Simulation summary

Crystal & Space group & Case & Functional & Result \\
\hline
orthorhombic AuMgCuO2 & Cccm & - & r2SCAN meta-GGA & theoretical density 5.92 g/cc; ΔE vs. competing phases 302 meV per atom; cohesive energy Ec 4.14 eV/atom \\
trigonal MoIn2O6 & P321 & - & r2SCAN meta-GGA & theoretical density 6.37 g/cc; ΔE vs. competing phases 53 meV per atom; cohesive energy Ec 4.97 eV/atom \\
orthorhombic BiYS3 & Pnma & - & r2SCAN meta-GGA & theoretical density 5.01 g/cc; cohesive energy Ec 4.45 eV/atom \\
La2Mg3N4 & C2/c & - & r2SCAN meta-GGA & theoretical density 5.01 g/cc; ΔE vs. competing phases 100 meV per atom; cohesive energy Ec 4.66 eV/atom \\
monoclinic Au6AgBa2 & C2 & - & r2SCAN meta-GGA & theoretical density 11.75 g/cc; ΔE vs. competing phases 16 meV per atom; cohesive energy Ec 3.62 eV/atom; total DOS at the Fermi energy 0.30 per eV per atom \\
ScIn3Se6 & P-4m2 & - & r2SCAN+rVV10 & theoretical density 5.37 g/cc; ΔE vs. competing phases 12 meV per atom; cohesive energy Ec 3.82 eV/atom \\
monoclinic AlZnCu2Mn2 & C2/m & - & r2SCAN meta-GGA & theoretical density 6.63 g/cc; ΔE vs. competing phases 24 meV per atom; cohesive energy Ec 3.39 eV/atom; total DOS at the Fermi energy 0.47 per eV per atom \\
monoclinic Ga2Mg2PN5 & P21 & - & r2SCAN+rVV10 & theoretical density 4.35 g/cc; ΔE vs. competing phases 19 meV per atom; cohesive energy Ec 4.69 eV/atom \\
rhombohedral MnSb2Se5 & R-3m & - & r2SCAN+rVV10 & theoretical density 5.83 g/cc; ΔE vs. competing phases 65 meV per atom; cohesive energy Ec 3.19 eV/atom; total DOS at the Fermi energy 0.24 per eV per atom \\
LaGa3O6 & R3 & - & r2SCAN meta-GGA & theoretical density 5.42 g/cc; ΔE vs. competing phases 187 meV per atom; cohesive energy Ec 5.29 eV/atom \\
Rh2Se3 & R-3c & no spin & r2SCAN+rVV10 & theoretical density 7.83 g/cc; cohesive energy Ec 4.46 eV/atom; total DOS at the Fermi energy 0.06 per eV per atom \\
Ca2Mn2C3 & C2/m & - & r2SCAN meta-GGA & theoretical density 3.94 g/cc; ΔE vs. competing phases 108 meV per atom; cohesive energy Ec 4.87 eV/atom; total DOS at the Fermi energy 0.39 per eV per atom \\
Ir2WTe6 & P-1 & - & r2SCAN+rVV10 & theoretical density 9.37 g/cc; ΔE vs. competing phases 27 meV per atom; cohesive energy Ec 4.53 eV/atom \\
hexagonal MoZnN2 & P-6m2 & - & r2SCAN meta-GGA & theoretical density 7.96 g/cc; ΔE vs. competing phases 103 meV per atom; cohesive energy Ec 4.51 eV/atom \\
monoclinic GeN & P21/m & - & r2SCAN meta-GGA & theoretical density 5.30 g/cc; ΔE vs. competing phases 64 meV per atom; total DOS at the Fermi energy 0.03 per eV per atom \\
tetragonal SnCo2Sc & I4/mmm & - & r2SCAN meta-GGA & theoretical density 7.77 g/cc; ΔE vs. competing phases 20 meV per atom; cohesive energy Ec 4.53 eV/atom; total DOS at the Fermi energy 0.27 per eV per atom \\